Calculated properties

Crystal & Method & Remark & Result \\
\hline
Σ9 (114)[1-10] symmetric tilt grain boundary in diamond-cubic Ge & GGA-PBEsol & not checked against measurements; a lower structure may exist; may depend on the cell's size; the boundary is a wide layer & grain boundary formation energy 0.296 J/m^2 \\
(21-33) twin in AlB$_{2}$-type TiB$_{2}$ & RPBE & not checked against measurements & grain boundary formation energy 3.372 J/m^2 \\
asymmetric 52.2° grain boundary (3 -4 0)/(2 -11 10) (Σ75) in fluorite CoSi2 & RPBE & not checked against measurements & GBE 1.13 J/m^2 \\
Σ11 (113)[1-10] symmetric tilt grain boundary in diamond-cubic Si & r2SCAN meta-GGA & not checked against measurements & grain boundary formation energy 0.454 J/m^2; V$_{exc}$/A 0.49 Å \\
the Σ29 (423)[11-2] symmetric tilt grain boundary in fcc Ir & GGA-PBEsol & the same calculation in r2SCAN missed its lab check & grain boundary formation energy 1.726 J/m^2 \\
the asymmetric 40.5° grain boundary (5 -14 3)/(-5 -13 6) (Σ23) in bcc W & RPBE & not checked against measurements & GBE 2.45 J/m^2 \\
the (42-63) twin boundary in hcp Ru & GGA-PBEsol & the same calculation in r2SCAN missed its lab check & grain boundary formation energy 2.238 J/m^2 \\
the Σ3 (11 11 -1)/(115)[1-10] asymmetric tilt grain boundary in fcc Al & r2SCAN meta-GGA & this method missed its lab check & GBE 0.386 J/m^2; excess volume divided by interface area, δV 0.23 Å \\
asymmetric 21.8° grain boundary (1 -5 3)/(1 -17 5) (Σ21) in fcc Cu & r2SCAN meta-GGA & not checked against measurements & GBE 0.79 J/m^2 \\
the Σ57 (871)[-111] symmetric tilt grain boundary in bcc Mo & r2SCAN meta-GGA & this method missed its lab check & GBE 1.573 J/m^2; excess volume divided by interface area, δV 0.18 Å \\
the (42-63) twin boundary in WC-type MoP & r2SCAN meta-GGA & not checked against measurements & GBE 1.934 J/m^2; excess volume divided by interface area, δV 0.28 Å \\
the Σ11 (441)/(-2-25)[1-10] asymmetric tilt grain boundary in bcc Ta & RPBE & the same calculation in r2SCAN missed its lab check; may depend on the cell's size & grain boundary formation energy 1.356 J/m^2 \\
asymmetric 50.1° grain boundary (2 -3 0)/(-2 8 -7) (Σ39) in CsCl-type RhAl & GGA-PBEsol & not checked against measurements & GBE 1.7 J/m^2 \\
asymmetric 43.2° grain boundary (5 -8 4)/(-10 -2 1) (Σ35) in L12 Al3Sc & r2SCAN meta-GGA & not checked against measurements & GBE 1.13 J/m^2 \\
Σ51 (551)[1-10] symmetric tilt grain boundary in fluorite NiSi2 & r2SCAN meta-GGA & not checked against measurements & GBE 0.737 J/m^2; excess volume divided by interface area, δV 0.25 Å \\
Σ57 (445)[1-10] symmetric tilt grain boundary in CsCl-type IrAl & r2SCAN meta-GGA & not checked against measurements & grain boundary formation energy 1.676 J/m^2; V$_{exc}$/A 0.50 Å \\